compound	system	method	remark	initial-state chemical shift of the O 1s binding energy from its mean in the defect-free film [eV]	initial-state chemical shift of the O 1s XPS binding energy from the same atom's defect-free value [eV]
amorphous In-Ga-Zn oxide (In:Ga:Zn = 1:1:2)	O atom (bonded to 1 Ga and 2 Zn; 3.75 Å from the defect) at an O vacancy with one H 4.8 Å away (charge -1; as H on metal; the missing O was bonded to 1 In and 2 Zn; the metals nearest to the vacant site are In at 1.4 Å, Zn at 2.0 Å, Zn at 2.5 Å, Zn at 3.1 Å and Zn at 3.3 Å)	r²SCAN	not checked against measurements; a learned potential made the glass; metals trap two of the electrons, and in HSE06 such forms are almost never as stable as charge +1; without the cell's charged background, about 0.2 eV higher per unit of positive charge; with the core hole its sign may differ	-0.32	0.14